With r²SCAN, we obtain for MoCa2SrN4 in Pmn21 a volume per atom of 17.5 Å3/atom.